DFT results

a Σ3 twist (110) grain boundary in Mo with S in hole 1 by PET-MAD (a learned potential) → segregation energy per defect -0.219 eV, boundary energy 0.486 J/m², excess volume 0.545 Å
Σ5(210) cobalt grain boundary with co-segregated interstitial phosphorus (site 1) and interstitial hydrogen (site 2) by PET-OMATPES (a learned potential) → segregation energy per defect -0.865 eV, boundary energy -0.511 J/m², excess volume 0.817 Å
Ru (20-21) grain boundary with O at interstitial site 1, B at interstitial site 3 and substitutional O at the loose site by PET-MAD (a learned potential) → segregation energy per defect -1.29 eV, excess volume 1.17 Å
Cu Σ3(111) grain boundary (structure 2, 10-fold supercell) with O at interstitial site 1 by PET-MAD (a learned potential, grain ang: 18, relaxed ang: 12) → segregation energy per defect -0.262 eV, boundary energy 0.00306 J/m², excess volume 0.121 Å
B-decorated W Σ9(114) grain boundary (GB variant 2, interstitial site 1) by PET-MAD (a learned potential) → segregation energy per defect -3.42 eV, excess volume 0.398 Å
Σ3(111) grain boundary in Cu with C in hole 1 and O for its roomy atom and its tight atom taken out, in a 7-fold cell by PET-MAD (a learned potential) → segregation energy per defect -0.253 eV, boundary energy 0.199 J/m², excess volume 0.633 Å
Cl-doped Mo Σ3(110) twist GB (dopant on the small-volume substitutional site) by PET-MAD (a learned potential) → segregation energy per defect -1.68 eV, excess volume 0.694 Å
(11-22) Ru grain boundary containing one O atom in each of interstitial voids 2 and 3 by PET-MAD (a learned potential) → segregation energy per defect -1.46 eV, boundary energy -1.43 J/m², excess volume 0.727 Å
a Σ5(310) grain boundary in Mo with P in hole 1 by PET-MAD (a learned potential) → segregation energy per defect -2.11 eV, excess volume 0.766 Å
Σ7 twist (111) grain boundary in Cu with S in hole 3 and its tight atom taken out by PET-MAD (a learned potential) → segregation energy per defect -0.773 eV, boundary energy 0.221 J/m², excess volume 0.444 Å
Ru grain boundary on (10-11) with interstitial hole 2 occupied by C by r2SCAN → segregation energy per defect -0.726 eV, boundary energy -0.311 J/m², excess volume 0.479 Å, specific resistance 0.7439 fΩ m²
Mo Σ13(510) GB with interstitial C (site 1) and substitutional S (expanded site) by PET-MAD (a learned potential) → segregation energy per defect -1.42 eV, boundary energy -0.115 J/m², excess volume 1.07 Å